Computed values

1. GeSi3C (Cm), neutral Ge vacancy (next to 3 C and 1 Si), 40-atom cell: HSE03 density of states within about 0.4 eV of the Fermi level 0.139 states/eV per atom
2. rhombohedral Ba4CeMn3O12 (R-3m), N at the O position (NO) (6-fold site), substitution level 1/36: DFT (r2SCAN) (remark: not the ground state) net spin moment of the cell 28 μB, largest spin moment on one atom 2.478 μB